Calculated properties

Calculations on Cu2GdPtZn2 (Imm2) (element: Gd) with r2SCAN+rVV10 yield a field gradient Vzz at Gd of 2.61 10²¹ V/m², an asymmetry η of the gradient at Gd of 0.95, a quadrupole coupling of ¹⁵⁵Gd of 80.30 MHz and a quadrupole resonance frequency of ¹⁵⁵Gd of 45.80 MHz.